PbCdSn₂Te₄ (P2/m) by PET-OMat-S (machine-learned potential) => bulk modulus 41 GPa
TiNbAl₆ (Cmmm) by GGA-PBEsol => bulk modulus 123 GPa
Ti₂TaMo₃ (Cmm2) by EAM (force field) => bulk modulus 184 GPa
Ti₂PtPdGa₂ (P-6m2) by HSE06 => bulk modulus 168 GPa